r²SCAN gives monoclinic KPrP4O12 (P2_1, No. 4) a heat of formation of -2.65 eV per atom.
r²SCAN+rVV10 predicts that monoclinic Tl2TeI4Cl2 (C2/m, No. 12) has a computed band-gap energy of 1.70 eV.
r²SCAN predicts that orthorhombic Y2SiB3 (Fmmm, No. 69) has a volume-specific absorption cross-section σ_abs/V of a small sphere in H₂O (400–700 nm) of 13 μm²/μm³ and a volume-specific absorption cross-section σ_abs/V of a small sphere in H₂O (700–1350 nm) of 10 μm²/μm³.
r²SCAN predicts that La6CO3N2 (C2/m) has an imaginary part of the interband dielectric function at 3 eV of 2.6 and an imaginary part of the interband dielectric function at 5 eV of 3.3.